DFT results

When A15 W (+0.75% biaxial strain in the (001) plane) is calculated with DFT (r2SCAN), the density is 18.71 g/cm³, the mean distance to the nearest neighbour is 2.607 Å, the shortest distance from W to its first shell of neighbours is 2.518 Å, the longest distance from W to its first shell of neighbours is 3.112 Å and the strain normal to the (001) plane is -0.353 %. Experiment gives unstrained W (β (A15), Pm-3n) a density of 19 g/cm³.